Relaxed structures from a DFT study of Pd on Si's site at the perfect screw dislocation in Si (Fd-3m)

They can include metastable forms and reference structures, such as a clean host or a free molecule. Learned potentials proposed many of the starting structures, and made any amorphous part.

The defect in the dipole's cell (PdSi575), relaxed in r2SCAN:
576
Lattice="20.3435 -18.8596 1.9249 19.8426 18.8596 -1.9245 0 0 15.3992" pbc="T T T"
Si 28.894 9.825 -0.969
Si 26.658 9.089 -0.752
Si 13.281 8.969 -0.68
Si 24.447 5.94 -0.553
Si 13.28 6.613 -0.618
Si 24.411 13.008 -0.582
Si 17.768 5.876 -0.457
Si 19.988 6.68 -0.451
Si 19.975 9.037 -0.495
Si 15.503 9.774 -0.549
Si 22.198 9.838 -0.542
Si 15.498 12.133 -0.517
Si 22.189 12.198 -0.489
Si 17.718 12.932 -0.446
Si 17.801 3.522 -0.313
Si 17.695 15.288 -0.316
Si 19.908 16.1 -0.296
Si 19.844 18.453 -0.05
Si 15.744 0.367 -0.015
Si 22.388 0.421 0.004
Si 39.052 0.384 0.006
Si 13.577 -0.448 0.058
Si 5.593 0.44 0.08
Si 28.803 0.584 0.106
Si 20.179 -2.744 0.28
Si 24.653 -3.488 0.428
Si 13.507 -2.806 0.366
Si 5.485 2.785 0.36
Si 34.53 3.478 0.368
Si 32.313 2.658 0.473
Si 11.321 -3.696 0.645
Si 26.862 -2.645 0.572
Si 7.718 3.51 0.614
Si 11.309 -6.014 0.716
Si 7.709 5.885 0.713
Si 30.031 6.696 0.822
Si 29.115 -6.62 0.894
Si 30.03 9.048 0.907
Si 29.128 -9.001 0.951
Si 9.056 -6.678 1.036
Si 9.918 9.025 0.987
Si 27.78 6.047 1.137
Si 9.922 6.659 1.061
Si 31.345 -5.885 1.198
Si 27.78 3.741 1.184
Si 12.156 9.768 1.199
Si 25.548 9.849 1.228
Si 31.326 -3.509 1.289
Si 25.545 12.213 1.294
Si 6.762 -2.664 1.376
Si 12.207 2.681 1.358
Si 14.411 5.847 1.353
Si 16.635 6.646 1.442
Si 23.335 6.693 1.397
Si 16.625 9.003 1.392
Si 23.323 9.054 1.367
Si 18.847 9.804 1.43
Si 14.371 12.917 1.395
Si 4.543 -3.488 1.496
Si 33.561 -2.793 1.532
Si 25.606 2.844 1.477
Si 14.43 3.489 1.5
Si 21.112 5.899 1.48
Si 18.836 12.16 1.473
Si 21.056 12.964 1.46
Si 10.289 -0.546 1.608
Si 18.929 2.735 1.645
Si 21.143 3.543 1.618
Si 21.026 15.318 1.6
Si 33.439 -0.448 1.801
Si 2.192 0.414 1.904
Si 12.409 0.357 1.891
Si 19.009 0.386 1.921
Si 35.674 0.36 1.905
Si 25.747 0.531 1.877
Si 16.798 -0.428 1.965
Si 6.676 -0.339 2.028
Si 23.532 -0.341 2.002
Si 19.155 -16.123 2.174
Si 21.366 -15.307 2.2
Si 21.315 -3.518 2.238
Si 16.838 -2.78 2.197
Si 35.647 2.704 2.25
Si 21.346 -12.951 2.334
Si 19.098 -6.689 2.349
Si 14.624 -3.582 2.296
Si 23.54 -2.7 2.308
Si 4.359 3.574 2.287
Si 14.662 -13.018 2.45
Si 16.885 -12.214 2.367
Si 23.565 -12.147 2.415
Si 16.879 -9.854 2.423
Si 19.101 -9.048 2.386
Si 14.636 -5.936 2.423
Si 21.32 -5.879 2.368
Si 23.563 -9.788 2.453
Si 25.779 -6.619 2.543
Si 10.155 -2.771 2.513
Si 31.173 3.5 2.513
Si 12.421 -9.077 2.615
Si 25.783 -8.978 2.597
Si 12.421 -6.731 2.628
Si 28.739 0.635 2.551
Si 27.962 -3.357 2.693
Si 8.814 2.869 2.661
Si 31.158 5.86 2.671
Si 27.984 -5.782 2.762
Si 8.711 0.563 2.934
Si 28.894 9.83 2.89
Si 7.934 -5.866 3.03
Si 28.928 2.891 3.012
Si 32.496 -6.739 3.117
Si 11.058 5.854 3.053
Si 26.668 6.712 3.135
Si 26.664 9.071 3.132
Si 7.946 -3.497 3.152
Si 30.214 -2.752 3.235
Si 11.062 3.486 3.19
Si 13.283 6.638 3.236
Si 13.274 9.001 3.172
Si 24.454 5.904 3.319
Si 15.501 9.783 3.3
Si 22.195 9.83 3.305
Si 15.491 12.14 3.33
Si 24.408 12.997 3.258
Si 34.698 -3.586 3.445
Si 24.487 3.538 3.435
Si 17.761 5.868 3.39
Si 19.982 6.673 3.394
Si 19.972 9.029 3.352
Si 22.187 12.189 3.357
Si 17.712 12.94 3.404
Si 36.913 -2.785 3.547
Si 3.392 -2.72 3.478
Si 15.571 2.7 3.481
Si 17.788 3.512 3.529
Si 17.687 15.297 3.534
Si 22.265 2.758 3.563
Si 19.9 16.105 3.558
Pd 26.954 -0.443 3.718
Si 3.24 -0.379 3.818
Si 36.858 -0.431 3.773
Si 15.617 0.358 3.838
Si 32.392 0.366 3.825
Si 39.07 0.381 3.828
Si 19.826 18.456 3.821
Si 13.388 -0.456 3.938
Si 20.134 -0.405 3.866
Si 5.406 0.436 3.899
Si 22.336 0.407 3.85
Si 22.492 -16.095 4.099
Si 18.024 -15.348 4.131
Si 17.956 -3.567 4.137
Si 20.169 -2.756 4.124
Si 30.216 -0.518 4.083
Si 13.492 -2.8 4.214
Si 5.472 2.795 4.212
Si 34.507 3.484 4.234
Si 18.002 -12.991 4.272
Si 24.686 -12.932 4.342
Si 20.222 -12.185 4.268
Si 20.214 -9.829 4.314
Si 15.756 -6.722 4.335
Si 22.425 -6.671 4.321
Si 17.975 -5.922 4.266
Si 24.624 -3.524 4.309
Si 13.544 -12.234 4.421
Si 15.759 -9.079 4.364
Si 22.435 -9.028 4.364
Si 24.646 -5.88 4.435
Si 32.278 2.688 4.367
Si 26.909 -12.15 4.517
Si 13.541 -9.882 4.493
Si 26.907 -9.794 4.536
Si 11.259 -3.523 4.46
Si 7.658 3.685 4.501
Si 11.266 -5.898 4.553
Si 26.796 -2.665 4.605
Si 7.669 6.004 4.579
Si 29.129 -6.667 4.719
Si 30.013 6.637 4.667
Si 29.132 -9.032 4.78
Si 9.925 9.031 4.836
Si 30.015 9.004 4.751
Si 9.05 -6.666 4.896
Si 9.921 6.671 4.905
Si 31.385 -6.01 5.027
Si 27.8 5.844 5.001
Si 31.392 -3.69 5.09
Si 27.816 3.454 5.077
Si 12.155 9.78 5.075
Si 25.532 9.869 5.075
Si 25.53 12.223 5.146
Si 6.771 -2.696 5.196
Si 12.217 2.652 5.235
Si 14.41 5.834 5.199
Si 23.325 6.691 5.241
Si 16.625 9.001 5.239
Si 23.318 9.053 5.214
Si 4.55 -3.505 5.333
Si 25.628 2.601 5.302
Si 21.104 5.899 5.327
Si 16.633 6.641 5.291
Si 18.849 9.803 5.276
Si 18.84 12.161 5.317
Si 14.375 12.918 5.252
Si 21.062 12.967 5.305
Si 33.577 -2.807 5.372
Si 14.437 3.471 5.352
Si 21.036 15.325 5.444
Si 8.692 0.532 5.457
Si 18.916 2.734 5.487
Si 21.13 3.543 5.459
Si 25.709 0.182 5.634
Si 6.572 -0.372 5.733
Si 33.601 -0.446 5.65
Si 18.988 0.382 5.737
Si 35.784 0.36 5.742
Si 16.792 -0.434 5.765
Si 23.444 -0.425 5.802
Si 2.191 0.412 5.801
Si 12.306 0.327 5.883
Si 19.159 -16.128 6.017
Si 21.372 -15.319 6.045
Si 16.827 -2.785 6.037
Si 14.615 -3.593 6.141
Si 21.259 -3.557 6.093
Si 35.664 2.7 6.09
Si 4.356 3.57 6.143
Si 21.348 -12.963 6.182
Si 16.876 -12.218 6.221
Si 19.091 -9.061 6.24
Si 19.079 -6.706 6.204
Si 21.296 -5.908 6.223
Si 23.465 -2.76 6.164
Si 14.653 -13.018 6.312
Si 23.567 -12.163 6.265
Si 16.87 -9.861 6.276
Si 23.558 -9.809 6.303
Si 14.629 -5.949 6.264
Si 12.403 -9.093 6.437
Si 25.785 -9.034 6.444
Si 12.405 -6.734 6.429
Si 25.776 -6.677 6.394
Si 8.823 2.755 6.368
Si 31.113 3.479 6.415
Si 27.998 -3.568 6.509
Si 10.164 -2.88 6.506
Si 31.13 5.848 6.537
Si 28.004 -5.918 6.605
Si 30.314 -0.577 6.643
Si 28.888 9.807 6.73
Si 10.271 -0.575 6.786
Si 7.917 -5.862 6.888
Si 30.243 -2.885 6.938
Si 11.042 5.849 6.897
Si 26.657 6.701 6.926
Si 26.656 9.056 6.946
Si 32.495 -6.724 7.009
Si 7.915 -3.497 7.031
Si 28.907 2.74 7.046
Si 11.032 3.48 7.013
Si 13.282 8.968 7.017
Si 24.459 5.857 7.125
Si 13.28 6.612 7.081
Si 15.502 9.774 7.149
Si 24.41 13.009 7.116
Si 24.486 3.474 7.23
Si 17.765 5.876 7.24
Si 19.985 6.679 7.245
Si 19.973 9.036 7.203
Si 22.197 9.837 7.153
Si 15.498 12.133 7.179
Si 22.188 12.197 7.209
Si 34.699 -3.587 7.296
Si 3.411 -2.721 7.319
Si 15.585 2.707 7.339
Si 17.718 12.933 7.251
Si 36.911 -2.783 7.404
Si 22.251 2.74 7.393
Si 17.797 3.521 7.382
Si 17.695 15.289 7.379
Si 19.907 16.103 7.401
Si 32.363 0.321 7.541
Si 19.841 18.455 7.641
Si 3.368 -0.377 7.675
Si 20.077 -0.415 7.703
Si 26.645 -0.427 7.742
Si 36.85 -0.432 7.656
Si 15.742 0.365 7.678
Si 22.283 0.391 7.666
Si 39.046 0.384 7.693
Si 13.575 -0.449 7.755
Si 5.594 0.44 7.78
Si 22.486 -16.094 7.959
Si 18.034 -15.343 7.974
Si 17.931 -3.57 7.989
Si 20.14 -2.763 7.977
Si 28.753 0.523 7.982
Si 18.007 -12.989 8.119
Si 20.226 -12.185 8.114
Si 17.958 -5.926 8.118
Si 24.636 -3.525 8.138
Si 13.504 -2.809 8.065
Si 5.486 2.784 8.061
Si 34.52 3.468 8.073
Si 24.687 -12.935 8.202
Si 20.216 -9.83 8.163
Si 15.746 -9.085 8.215
Si 22.437 -9.03 8.212
Si 15.739 -6.727 8.188
Si 22.427 -6.675 8.17
Si 32.3 2.646 8.188
Si 13.519 -12.233 8.277
Si 13.519 -9.868 8.343
Si 24.65 -5.88 8.275
Si 11.319 -3.702 8.344
Si 26.863 -2.73 8.325
Si 7.719 3.506 8.315
Si 26.903 -12.137 8.418
Si 26.906 -9.789 8.418
Si 11.304 -6.022 8.415
Si 7.711 5.88 8.416
Si 30.012 6.67 8.528
Si 29.145 -9.053 8.646
Si 29.146 -6.696 8.584
Si 30.019 9.029 8.608
Si 9.052 -6.691 8.735
Si 9.926 9.009 8.696
Si 27.762 5.997 8.846
Si 9.926 6.648 8.766
Si 31.358 -5.905 8.893
Si 27.748 3.677 8.91
Si 12.161 9.761 8.901
Si 25.547 9.843 8.917
Si 31.35 -3.529 8.976
Si 23.326 9.038 9.048
Si 25.544 12.209 8.987
Si 6.762 -2.664 9.076
Si 12.208 2.684 9.061
Si 14.411 5.847 9.054
Si 16.635 6.646 9.142
Si 23.338 6.67 9.066
Si 16.624 9.003 9.092
Si 18.846 9.804 9.129
Si 14.377 12.913 9.095
Si 4.542 -3.487 9.195
Si 33.58 -2.802 9.226
Si 25.57 2.77 9.204
Si 14.431 3.489 9.201
Si 21.111 5.892 9.172
Si 18.834 12.161 9.172
Si 21.053 12.965 9.157
Si 10.293 -0.547 9.31
Si 18.923 2.731 9.339
Si 21.138 3.536 9.306
Si 21.024 15.32 9.299
Si 33.471 -0.455 9.481
Si 23.332 -0.395 9.648
Si 2.19 0.415 9.599
Si 12.414 0.359 9.593
Si 18.986 0.382 9.619
Si 25.494 0.418 9.558
Si 35.696 0.36 9.591
Si 16.781 -0.431 9.666
Si 6.676 -0.339 9.728
Si 19.153 -16.124 9.87
Si 21.365 -15.309 9.898
Si 21.272 -3.547 9.932
Si 16.827 -2.784 9.901
Si 35.655 2.704 9.947
Si 21.344 -12.954 10.034
Si 19.082 -6.704 10.049
Si 14.616 -3.588 9.998
Si 23.482 -2.736 9.991
Si 4.359 3.573 9.986
Si 16.877 -12.223 10.068
Si 23.563 -12.153 10.115
Si 16.87 -9.864 10.123
Si 19.092 -9.061 10.087
Si 14.628 -5.943 10.124
Si 21.3 -5.9 10.068
Si 14.654 -13.027 10.152
Si 23.562 -9.796 10.153
Si 25.787 -6.639 10.243
Si 10.156 -2.772 10.213
Si 31.155 3.486 10.229
Si 12.411 -9.09 10.316
Si 25.782 -8.992 10.297
Si 12.414 -6.741 10.328
Si 28.041 -3.517 10.342
Si 28.025 -5.88 10.442
Si 8.815 2.868 10.363
Si 31.153 5.851 10.376
Si 28.803 0.559 10.496
Si 8.712 0.561 10.635
Si 28.893 9.833 10.587
Si 7.933 -5.869 10.726
Si 28.909 2.869 10.747
Si 32.506 -6.748 10.817
Si 7.946 -3.499 10.85
Si 11.058 5.856 10.762
Si 26.659 6.726 10.825
Si 26.661 9.08 10.824
Si 30.256 -2.784 10.926
Si 11.063 3.487 10.895
Si 13.285 6.638 10.939
Si 13.274 9.001 10.877
Si 24.442 5.928 11.005
Si 19.973 9.027 11.049
Si 15.502 9.783 11.003
Si 22.197 9.824 10.992
Si 15.491 12.14 11.035
Si 22.188 12.185 11.049
Si 24.407 12.997 10.952
Si 34.708 -3.59 11.145
Si 24.455 3.575 11.121
Si 17.763 5.867 11.089
Si 19.986 6.669 11.091
Si 17.712 12.94 11.106
Si 36.921 -2.786 11.246
Si 3.39 -2.718 11.177
Si 15.574 2.7 11.183
Si 17.793 3.51 11.231
Si 17.686 15.297 11.238
Si 22.248 2.763 11.259
Si 19.899 16.105 11.26
Si 26.777 -0.349 11.412
Si 3.236 -0.378 11.516
Si 36.873 -0.432 11.467
Si 15.624 0.359 11.549
Si 32.511 0.363 11.527
Si 39.08 0.383 11.524
Si 19.824 18.456 11.525
Si 13.394 -0.454 11.643
Si 20.1 -0.404 11.574
Si 5.403 0.437 11.598
Si 22.285 0.416 11.552
Si 22.492 -16.095 11.797
Si 18.03 -15.346 11.829
Si 17.951 -3.569 11.84
Si 20.161 -2.755 11.826
Si 30.4 -0.554 11.793
Si 13.493 -2.799 11.918
Si 5.472 2.795 11.912
Si 34.525 3.492 11.933
Si 18.006 -12.989 11.971
Si 24.686 -12.933 12.042
Si 20.226 -12.181 11.968
Si 20.219 -9.823 12.014
Si 15.753 -6.724 12.036
Si 22.436 -6.66 12.017
Si 17.971 -5.923 11.967
Si 24.638 -3.49 11.974
Si 13.539 -12.239 12.122
Si 15.756 -9.081 12.064
Si 22.441 -9.019 12.062
Si 24.659 -5.853 12.121
Si 26.856 -2.665 12.104
Si 32.306 2.688 12.059
Si 26.909 -12.152 12.218
Si 13.538 -9.886 12.194
Si 26.909 -9.797 12.239
Si 11.26 -3.522 12.161
Si 7.658 3.686 12.201
Si 11.266 -5.896 12.252
Si 7.669 6.005 12.281
Si 29.145 -6.687 12.429
Si 30.024 6.665 12.365
Si 29.137 -9.044 12.49
Si 30.022 9.026 12.45
Si 9.05 -6.664 12.594
Si 9.918 6.68 12.614
Si 9.919 9.044 12.553
Si 31.398 -6.022 12.729
Si 27.804 5.91 12.699
Si 31.411 -3.703 12.799
Si 27.807 3.544 12.77
Si 12.154 9.783 12.781
Si 25.53 9.879 12.77
Si 25.53 12.231 12.843
Si 6.771 -2.696 12.894
Si 12.219 2.652 12.937
Si 14.412 5.835 12.901
Si 23.319 6.713 12.936
Si 16.627 9 12.94
Si 23.314 9.068 12.909
Si 4.549 -3.505 13.03
Si 25.586 2.796 13.041
Si 21.105 5.903 13.029
Si 16.637 6.64 12.992
Si 18.852 9.802 12.976
Si 18.841 12.16 13.018
Si 14.373 12.919 12.958
Si 21.064 12.963 13.003
Si 33.595 -2.809 13.075
Si 14.44 3.472 13.054
Si 21.037 15.322 13.144
Si 8.691 0.532 13.157
Si 18.922 2.736 13.193
Si 21.134 3.547 13.167
Si 25.681 0.455 13.327
Si 6.57 -0.372 13.431
Si 33.671 -0.448 13.365
Si 16.808 -0.428 13.482
Si 23.469 -0.368 13.474
Si 2.19 0.414 13.502
Si 19.008 0.387 13.467
Si 35.834 0.364 13.452
Si 12.307 0.327 13.586
Si 19.165 -16.125 13.716
Si 21.376 -15.314 13.744
Si 16.835 -2.779 13.743
Si 14.622 -3.587 13.844
Si 21.295 -3.526 13.784
Si 23.51 -2.71 13.842
Si 35.679 2.705 13.789
Si 4.356 3.574 13.843
Si 21.353 -12.958 13.881
Si 16.885 -12.208 13.92
Si 19.1 -9.047 13.939
Si 19.094 -6.69 13.902
Si 21.314 -5.883 13.918
Si 14.665 -13.01 14.011
Si 23.571 -12.154 13.964
Si 16.879 -9.851 13.975
Si 23.564 -9.797 14.002
Si 14.635 -5.942 13.965
Si 12.41 -9.081 14.136
Si 25.79 -9.012 14.139
Si 12.411 -6.724 14.129
Si 25.785 -6.649 14.084
Si 8.823 2.755 14.067
Si 31.141 3.507 14.094
Si 28.002 -3.488 14.15
Si 10.165 -2.879 14.206
Si 31.147 5.872 14.23
Si 28.006 -5.855 14.277
Si 30.392 -0.575 14.284
Si 10.27 -0.574 14.485
Si 7.917 -5.858 14.586
Si 30.252 -2.872 14.632
Si 11.042 5.85 14.598
Si 26.657 6.746 14.629
Si 32.492 -6.722 14.721
Si 7.916 -3.494 14.729
Si 28.925 2.815 14.696
Si 11.031 3.481 14.713
Si 34.695 -3.586 15.007
Si 3.412 -2.723 15.019
Si 15.589 2.708 15.041
Si 24.467 3.592 14.96
Si 36.909 -2.783 15.111
Si 22.267 2.767 15.109
Si 32.402 0.331 15.231
Si 26.684 -0.332 15.347
Si 3.367 -0.378 15.375
Si 20.153 -0.393 15.428
Si 36.859 -0.433 15.377
Si 22.487 -16.092 15.659
Si 18.044 -15.336 15.674
Si 17.961 -3.554 15.689
Si 18.015 -12.982 15.818
Si 20.233 -12.176 15.814
Si 17.974 -5.911 15.816
Si 24.688 -12.929 15.902
Si 20.225 -9.819 15.861
Si 15.757 -9.072 15.914
Si 22.445 -9.014 15.91
Si 15.753 -6.714 15.887
Si 22.441 -6.655 15.866
Si 13.534 -12.215 15.973
Si 13.53 -9.852 16.041
Si 24.662 -5.85 15.966
Si 26.904 -12.126 16.116
Si 26.904 -9.773 16.115
